When BeCd2SSe2 in Imm2 is calculated with HSE06@PBE, the theoretical smallest direct gap is 1.917 eV.